Calculated properties

MoVP2 (Pmm2, no. 25), (1,1) superlattice by r²SCAN => mean distance from V to its 6 nearest neighbours 2.397 Å
wolframite-type VInO4 by r²SCAN => mean distance from V to its 6 nearest neighbours 1.896 Å
VTa3O10 (P1, no. 1) by HSE => mean distance from V to its 6 nearest neighbours 1.926 Å
SnV3O8 (Immm, no. 71) by r²SCAN => mean distance from V to its 6 nearest neighbours 1.938 Å
VNb3Se10 (P1, no. 1) by GGA-PBEsol => mean distance from V to its 6 nearest neighbours 2.452 Å
TaV3O10 (P1) by HSE => mean distance from V to its 6 nearest neighbours 1.921 Å